compound; space group; case; functional; remark; result
fluorinated w-ZnO(10-10), 11.9 F nm⁻²; -; Cl atom (bonded to 2 Zn of the surface) of reacted SiH2Cl2 (split into ClFH2Si (with F from the slab, with no bond to the surface) and Cl (on Zn)), adsorbate coverage of 0.75 per nm²; r2SCAN on r2SCAN+rVV10 geometries; "the surface is metastable, as it has a lower form; other products may be lower"; "Bader charge of Cl (ground state) -0.59 e; Bader charge of Cl (with the core hole, counting its charge) 0.08 e; adsorbate's gain of Bader electrons with the core hole (which overstates the charge transfer) 0.31"
unpassivated germanium (100) in the p(2×2) tilted-dimer structure; -; "Cl atom (in Cl2Ge; bonded to Ge, and to Ge of the surface; one of 2 alike) of reacted GeCl4 (split into Cl2Ge (on Ge) and 2 × Cl (on Ge)), adsorbate coverage of 0.78 per nm²"; r2SCAN on r2SCAN+rVV10 geometries; other products may be lower; "Bader charge of Cl (ground state) -0.54 e; Bader charge of Cl (with the core hole, counting its charge) 0.03 e; adsorbate's gain of Bader electrons with the core hole (which overstates the charge transfer) 0.35; range of the initial-state Cl 2p3/2 shifts over the like atoms (highest less lowest) 0.07 eV"
4H-SiC; P63mc; Be on Si's site next to Cl on C's site, 4H polytype, charge +1, on the C site with 4 Si at 1.89 Å and the Si site with 4 C at 1.89 to 1.90 Å, atom: Cl with 1 Be at 2.25 Å and 3 Si at 2.25 to 2.30 Å, part of the defect; r²SCAN; -; Bader charge of Cl (ground state) -0.93 e
MoN; Pnma, orthorhombic; Cl_i migration, ground state Cl on a N site with the N kicked out, highest saddle point for migration along [010], Cl coordinated by 4 Mo and 4 N, host Mo displaced from lattice sites; r²SCAN; -; "Bader charge of Cl -0.58 e; Bader volume of Cl 12.6 Å³"
bare Rh(111); -; Cl atom (bonded to P, and to Rh of the surface) of intact adsorbed PCl3, coverage 1.01 per nm²; r2SCAN on r2SCAN+rVV10 geometries; at best metastable, as a reacted form is lower; "Bader charge of Cl (ground state) -0.44 e; Bader charge of Cl (with the core hole, counting its charge) 0.01 e; adsorbate's gain of Bader electrons with the core hole (which overstates the charge transfer) 0.74"
clean AlN(10-10) surface; -; "Cl atom (bonded to Si, and to Al of the surface; one of 2 alike) of intact adsorbed Si2Cl6, adsorbate coverage of 1.08 per nm²"; r2SCAN on r2SCAN+rVV10 geometries; at best metastable, as a reacted form is lower; "Bader charge of Cl (ground state) -0.78 e; Bader charge of Cl (with the core hole, counting its charge) -0.08 e; adsorbate's gain of Bader electrons with the core hole (which overstates the charge transfer) 0.15; range of the initial-state Cl 2p3/2 shifts over the like atoms (highest less lowest) 0.17 eV"
Si(100)-(2×1), with one NH2 and one H on each dimer, and every NH2 on the same side of the row; -; Cl atom (bonded to 3 F, and to N of the surface) of intact adsorbed ClF3, coverage 0.85 per nm²; r2SCAN on r2SCAN+rVV10 geometries; "at best metastable, as a reacted form is lower; less sure, as electrons probably drifted into a level that the hole pulls down"; "Bader charge of Cl (with the core hole, counting its charge) 0.99 e; adsorbate's gain of Bader electrons with the core hole (which overstates the charge transfer) 0.67"
Ta2C; P-3m1; interstitial Cl, another low site, Cl takes a site of C and pushes that atom out, Cl next to 6 Ta, host C displaced off the lattice sites, 0.01 Å from the nearest ideal C site; r²SCAN; -; "Bader charge of Cl -1.23 e; Bader volume of Cl 14.3 Å³"
bare Cu(111) slab; -; "Cl atom (in Cl3Mo; bonded to Mo, and to Cu of the surface; one of 2 alike) of the adsorbed product of the step MoCl4* → MoCl3* + Cl* (earlier: MoCl5 dissociates at its bond to Cl), adsorbate coverage of 1.14 per nm²"; r2SCAN on r2SCAN+rVV10 geometries; the product may have lower forms; "Bader charge of Cl (ground state) -0.54 e; Bader charge of Cl (with the core hole, counting its charge) -0.03 e; adsorbate's gain of Bader electrons with the core hole (which overstates the charge transfer) 0.74; range of the initial-state Cl 2p3/2 shifts over the like atoms (highest less lowest) 0.12 eV"
(0001) surface of β-Si3N4 with 6.0 F/nm² and 6.0 NH/nm²; -; "Cl atom (bonded to Al; one of 3 alike) of intact adsorbed AlCl3, adsorbate coverage of 0.67 per nm²"; r2SCAN on r2SCAN+rVV10 geometries; -; "Bader charge of Cl (ground state) -0.79 e; Bader charge of Cl (with the core hole, counting its charge) 0.04 e; adsorbate's gain of Bader electrons with the core hole (which overstates the charge transfer) 0.06"
clean InP(110) surface; -; Cl atom (bonded to In of the surface) of the adsorbed product of the step TiCl4 → TiCl3* + Cl*, adsorbate coverage of 0.68 per nm²; r2SCAN on r2SCAN+rVV10 geometries; the product may have lower forms; "Bader charge of Cl (ground state) -0.62 e; Bader charge of Cl (with the core hole, counting its charge) 0.06 e; adsorbate's gain of Bader electrons with the core hole (which overstates the charge transfer) 0.25"
half-monolayer (2×1) phase of O in triply coordinated sites on Mo(110); -; "Cl atom (in Cl4W; bonded to W; one of 2 alike) of reacted WCl5 (split into Cl4W (on Mo and O) and Cl (on Mo)), adsorbate coverage of 0.89 per nm²"; r2SCAN on r2SCAN+rVV10 geometries; other products may be lower; "Bader charge of Cl (ground state) -0.51 e; Bader charge of Cl (with the core hole, counting its charge) 0.03 e; adsorbate's gain of Bader electrons with the core hole (which overstates the charge transfer) 0.73; range of the initial-state Cl 2p3/2 shifts over the like atoms (highest less lowest) 0.07 eV"
added chlorine atom in amorphous Ti37Al27C36; -; in one cell, at the most stable site, with nearby atoms Al 2.30, Ti 2.41, Ti 2.57, Ti 2.71 Å away; r²SCAN; "a most stable site has a host atom moved to another place, and a lower one may have been missed; a learned potential made the glass"; "Bader charge of Cl -0.94 e; rough partial volume of Cl 23.9 Å³; largest displacement of a host atom (one of C) 2.91 Å"
clean NiSi(010) (Pnma setting, b the shortest axis); -; "Cl atom (in Cl4W; bonded to W, and to Si of the surface) of reacted WCl5 (split into Cl4W (on Ni and Si) and Cl (on Si)), adsorbate coverage of 0.89 per nm²"; r2SCAN on r2SCAN+rVV10 geometries; "the thin slab distorts; the surface is metastable, as it has a lower form; other products may be lower"; "Bader charge of Cl (ground state) -0.71 e; Bader charge of Cl (with the core hole, counting its charge) -0.09 e; adsorbate's gain of Bader electrons with the core hole (which overstates the charge transfer) 0.56"
α-cristobalite SiO2(101) with 4.9 single silanols per nm²; -; "Cl atom (in ClSb; bonded to Sb; accepting an H bond from O) of the adsorbed product of the step O-SbCl2* + H → O-SbCl* + HCl (earlier: SbCl3 binds at O-H and loses Cl as HCl), coverage 0.61 per nm²"; r2SCAN on r2SCAN+rVV10 geometries; the product may have lower forms; Bader charge of Cl (ground state) -0.60 e
amorphous HfO2 with 6.7 F atoms/nm²; -; "Cl atom (bonded to B, and to Hf of the surface; Cl-B 1.97 Å, Cl-surface Hf 2.62 Å) of intact adsorbed BCl3, adsorbate coverage of 0.84 per nm²"; r2SCAN on r2SCAN+rVV10 geometries; "one small patch, and a learned potential made the glass; the surface is metastable, as it has a lower form"; "Bader charge of Cl (ground state) -0.67 e; Bader charge of Cl (with the core hole, counting its charge) 0.04 e; adsorbate's gain of Bader electrons with the core hole (which overstates the charge transfer) 0.19"
ZrO2(-111) (monoclinic, hydroxylated, bridging OH at 4.5 nm⁻²); -; "Cl atom (bonded to Zr of the surface; one of 2 alike) of reacted PCl3 (split into ClP (on O) and 2 × Cl (on Zr)), adsorbate coverage of 0.75 per nm²"; r2SCAN on r2SCAN+rVV10 geometries; other products may be lower; "Bader charge of Cl (ground state) -0.70 e; Bader charge of Cl (with the core hole, counting its charge) 0.02 e; adsorbate's gain of Bader electrons with the core hole (which overstates the charge transfer) 0.23; range of the initial-state Cl 2p3/2 shifts over the like atoms (highest less lowest) 0.25 eV"
IrSi; Pnma; Cl trapped at a vacancy of Si, Cl next to 6 Ir and 2 Si; r²SCAN; -; "Bader charge of Cl -0.40 e; Bader volume of Cl 15.1 Å³"
bare TiN(100); -; Cl atom (bonded to Ti of the surface) of the adsorbed product of the step BCl3 → BCl2* + Cl*, coverage 0.86 per nm²; r2SCAN on r2SCAN+rVV10 geometries; the product may have lower forms; "Bader charge of Cl (ground state) -0.68 e; Bader charge of Cl (with the core hole, counting its charge) -0.01 e; adsorbate's gain of Bader electrons with the core hole (which overstates the charge transfer) 0.41"
clean InAs(110) surface; -; "Cl atom (in Cl3Hf; bonded to Hf; Cl-Hf 2.29 Å) of the adsorbed product of the step HfCl4 → HfCl3* + Cl*, adsorbate coverage of 0.64 per nm²"; r2SCAN on r2SCAN+rVV10 geometries; the product may have lower forms; "Bader charge of Cl (ground state) -0.56 e; Bader charge of Cl (with the core hole, counting its charge) 0.11 e; adsorbate's gain of Bader electrons with the core hole (which overstates the charge transfer) 0.37"